Calculated properties

Task: estimate the DFT-PBE result for the (211) intermetallic Y2Ru surface (I4/mcm).
Answer: E_surf 0.91 J/m²

Task: estimate the DFT-r2SCAN result for the (001) surface of KIr2Sb2 (I4/mmm) (another cut).
Answer: E_surf 0.40 J/m²

Q: What does DFT-r2SCAN give for the (010) face of Ra2Rh5B4 (radium rhodium boride) (Fmmm)?
A: The E_surf is 0.66 J/m².

Task: estimate the r2SCAN+rVV10 result for the (120) surface of Ra3SiO (Pnma).
Answer: E_surf 0.62 J/m²

Task: estimate the DFT-r2SCAN result for the (11-1) surface of Ac2CoRu3B4 (C2) (no spin).
Answer: E_surf 1.34 J/m²

Task: estimate the r2SCAN+rVV10 result for the (110) face of Hf3PbB (hafnium lead boride) (Pm-3m).
Answer: E_surf 2.24 J/m²

Q: What does DFT-PBE give for the (10-11) surface of SrCu2 (P6/mmm)?
A: The E_surf is 0.63 J/m².

Q: What does r2SCAN+rVV10 give for the (101) surface of Ba2As (I4/mmm)?
A: The E_surf is 0.51 J/m².

Task: estimate the r2SCAN+rVV10 result for the (331) surface of Zr2ReRh (Fm-3m).
Answer: E_surf 2.73 J/m²

Q: What does DFT-r2SCAN give for the (0001) face of BaCuSb (barium copper antimonide) (P63/mmc)?
A: The E_surf is 0.83 J/m².

Q: What does DFT-r2SCAN give for the (11-22) face of Tb3CuSnS7 (terbium copper tin sulfide) (P63) (remark: may be polar)?
A: The E_surf is 0.79 J/m².

Q: What does DFT-r2SCAN give for the (10-11) intermetallic RhSn4 surface (P3121)?
A: The E_surf is 0.66 J/m².

Task: estimate the DFT-r2SCAN result for the (100) face of Ba2CuNiN2 (barium copper nickel nitride) (P-1).
Answer: E_surf 0.67 J/m²

Q: What does DFT-r2SCAN give for the (10-10) WC-type ZrS surface?
A: The E_surf is 1.63 J/m².

Task: estimate the DFT-r2SCAN result for the (11-20) BP surface (P63mc).
Answer: E_surf 1.93 J/m²

Q: What does r2SCAN+rVV10 give for the (112) face of LaNi2Si2 (lanthanum nickel silicide) (I4/mmm) (without spin polarization)?
A: The E_surf is 1.66 J/m².

Q: What does DFT-r2SCAN give for the (211) face of CuZnS2 (copper zinc sulfide) (I-42d)?
A: The E_surf is 0.61 J/m².

Q: What does r2SCAN+rVV10 give for the (10-12) face of CaYCuCl6 (calcium yttrium copper chloride) (P312) (remark: perhaps lowered by a distortion)?
A: The E_surf is 0.21 J/m².

Q: What does DFT-PBE give for the (110) surface of Ca2Ir (Fm-3m)?
A: The E_surf is 0.74 J/m².

Q: What does DFT-PBE give for the (100) face of AcTe (actinium telluride) (Fm-3m)?
A: The E_surf is 0.35 J/m².

Task: estimate the DFT-r2SCAN result for the (213) face of DyIrSi3 (dysprosium iridium silicide) (I4mm).
Answer: E_surf 1.45 J/m²

Q: What does DFT-PBE give for the (311) rock-salt ThN surface?
A: The E_surf is 1.45 J/m².

Task: estimate the DFT-r2SCAN result for the (110) YTaON2 surface (Ama2).
Answer: E_surf 1.29 J/m²

Task: estimate the DFT-r2SCAN result for the (100) face of RaBaPt2Si2 (radium barium platinum silicide) (P21).
Answer: E_surf 0.93 J/m²

Q: What does DFT-r2SCAN give for the (10-10) surface of BaNi12Be6 (R-3m) (no spin)?
A: The E_surf is 2.04 J/m².

Task: estimate the r2SCAN+rVV10 result for the (0001) face of Ti3Au2C2 (titanium gold carbide) (R-3m).
Answer: E_surf 1.13 J/m²

Task: estimate the r2SCAN+rVV10 result for the (100) face of ThP2 (thorium phosphide) (P21/m).
Answer: E_surf 1.12 J/m²

Q: What does r2SCAN+rVV10 give for the (110) surface of BaPtP (P213)?
A: The E_surf is 0.89 J/m².

Q: What does DFT-r2SCAN give for the (01-11) face of TcPt3B (technetium platinum boride) (P3m1)?
A: The E_surf is 1.72 J/m².

Q: What does r2SCAN+rVV10 give for the (0001) face of CeRhSb (cerium rhodium antimonide) (P63/mmc) (remark: perhaps lowered by a distortion)?
A: The E_surf is 1.34 J/m².

Task: estimate the DFT-r2SCAN result for the (210) CsCl-type LaAg surface.
Answer: E_surf 1.01 J/m²

Task: estimate the DFT-r2SCAN result for the (011) face of LiAlSnO4 (lithium aluminum tin oxide) (Imma) (remark: may be polar).
Answer: E_surf 1.36 J/m²